compound, space group, theory, formation energy [eV/atom]
orthorhombic NbTe₃ (niobium telluride), No. 63, optB86b-vdW, -0.38